Simulation summary

orthorhombic Mg2InSbN4 (space group Pmn21) by HSE06 → calculated Eg^dir 2.24 eV
MgIn2TeSe3 (space group R3m) by r2SCAN → magnetization M 0.00 μ_B/atom
rhombohedral Li3Lu3Te2O12 (space group R3) by HSE06 → mean atomic volume 11.7 Å³/atom
hexagonal Gd2CuBi2 (space group P63mc) by r2SCAN → modulus of elasticity in shear 32 GPa, elastic modulus 82 GPa
Ag4ZrS4 (space group I-42m) by HSEsol → enthalpy of formation -0.64 eV/atom
orthorhombic Nb3IrB3 (space group Cmcm) by PBE → theoretical density 9.97 g/cm³, decomposition energy (negative if stable) 36 meV/atom, cohesion energy 7.45 eV/atom, N(EF) 0.31 per eV per atom
tetragonal Ti2VMnAs2 (space group P-4m2) by r2SCAN → enthalpy of formation -0.76 eV/atom
β-lutetium pyrosilicate by r2SCAN → enthalpy of formation -3.47 eV/atom
rhombohedral BaUIr2 (space group R-3m) by HSE06 → calculated bandgap 0.00 eV
orthorhombic Ca4CdSb4 (space group Cmce) by HSE06 → calculated Eg^dir 0.31 eV
double perovskite Y2NiRuO6 by r2SCAN+U → mean atomic volume 11.3 Å³/atom
ScRuSi (space group P-62m) by PBEsol → theoretical density 6.40 g/cm³, N(EF) 0.29 per eV per atom
orthorhombic KAgSe2 (space group Pmmm) by r2SCAN → enthalpy of formation -0.59 eV/atom
CaBe2N2 (space group P-3m1), compare: structure by LDA against the same structure → relative energy ΔE_LDA with respect to the trial's reported lower-energy structure 36 meV/atom
CrAsO4 (space group P21/c) by r2SCAN+U → modulus of elasticity in shear 139 GPa, elastic modulus 348 GPa
monoclinic LaYI3 (space group C2/m) by HSE06 → calculated bandgap 0.79 eV
tetragonal Cs2SnI2Br4 (space group I4/mmm) by r2SCAN+rVV10 → theoretical density 4.67 g/cm³, decomposition energy (negative if stable) 8 meV/atom, cohesion energy 2.86 eV/atom
Ruddlesden-Popper Sr3Mo2O7 by r2SCAN → enthalpy of formation -2.70 eV/atom
Cs2RbCrO4 (space group P21) by r2SCAN+U → enthalpy of formation -1.98 eV/atom
rhombohedral Mg5O3(TeO3)2 (space group R32) by r2SCAN+rVV10 → incompressibility 50 GPa
CNSeCl (space group Pnma) by r2SCAN+D4 → enthalpy of formation 0.32 eV/atom
TlAuS2 (space group P4bm) by r2SCAN+rVV10 → mean atomic volume 24.3 Å³/atom
Pb2BiSbO6 (space group R3) by r2SCAN+rVV10 → theoretical density 9.24 g/cm³, decomposition energy (negative if stable) 56 meV/atom, cohesion energy 4.28 eV/atom
MgHf2O5 (space group Cmcm) by PBE → enthalpy of formation -3.26 eV/atom
trigonal Tl2Ca3(CN2)4 (space group P-3m1) by HSE06 → calculated Eg^dir 3.04 eV
(150)-oriented orthorhombic NbNiB surface (space group Cmcm), spin-unpolarized by r2SCAN → surface energy 2.93 J m⁻²
monoclinic MnZnAs (space group P21/m) by r2SCAN → mean atomic volume 16.3 Å³/atom
rhombohedral ScHCl (space group R-3m) by vdW-DF3-opt2 → mean atomic volume 15.1 Å³/atom
CaGa2SiN4 (space group Pmn21) by PBE → calculated Eg^dir 2.24 eV
monoclinic V2MoCl6 (space group C2/c) by r2SCAN+U+rVV10 → mean atomic volume 23.2 Å³/atom
tetragonal Ag2ZnSnTe4 (space group I-42m) by r2SCAN+rVV10 → enthalpy of formation -0.21 eV/atom
cubic Rb2Fe2O5 (space group I213) by r2SCAN+U → mean atomic volume 18.2 Å³/atom